Simulation summary

Compound  System  Theory  N↑ − N↓ summed over all Al atoms [electrons]  N↑ − N↓ summed over all O atoms [electrons]
corundum (Al₂O₃)  O-site vacancy, spin-1/2 center with charge +1 and roughly C2 symmetry  r2SCAN on HSE06 geometries  0.66  0.34